The O self-interstitial in tin(IV) selenite (Sn(SeO₃)₂) [No. 14] (at the chemical potential limit most favorable to the defect) was studied in r2SCAN with HSE06 band edges, where its formation energy with Fermi level at valence band top (charge +2) equals 1.23 eV, its formation energy with Fermi level at valence band top (charge +1) equals 1.66 eV, its formation energy with Fermi level at valence band top (charge 0) equals 1.76 eV and its formation energy with Fermi level at valence band top (charge -2) equals 8.58 eV.
Within r2SCAN+rVV10, the (010) surface plane of hafnium triselenide (HfSe₃) [No. 63] (top layer 2 Se, then Hf) is found to have an outer atoms move out from slab middle (Se) of 0.01 Å.
A S vacancy in Cu₄CdZnSn₂S₈ [No. 111] (lattice site 4n, (x, y, z) = (0.26, 0.26, 0.14), synthesis conditions where the defect forms most readily) was studied in r2SCAN with HSE06 band edges (remark: further charges may be stable), where its formation energy with Fermi level at valence band top (charge 0) equals 0.84 eV.
Within DD-RSH-CAM, antisite Ta on the Y sublattice in weberite-type Y₃TaO₇ [No. 20] (Wyckoff position 8c at (0.23, 0.27, 0.26)) is found to have a transition level above valence band (+2/0) of 4.78 eV, a transition level below conduction band (+2/0) of 1.73 eV, a transition level above valence band (0/-1) of 4.96 eV, a transition level below conduction band (0/-1) of 1.54 eV, a transition level above valence band (-1/-2) of 5.17 eV and a transition level below conduction band (-1/-2) of 1.34 eV.